1. Li3Zr2Ir3B (R3m), -1.5% uniaxial strain along [0001]: revPBE DOS within ~0.2 eV of EF 0.575 states/eV per atom
2. CrPdOSe (Cm, No. 8), +2.25% shear strain between [010] and [100]: DFT-LDA mean nearest-neighbour distance 2.057 Å, min. Se–1NN distance 2.335 Å, longest Se bond length in the first coordination shell 2.425 Å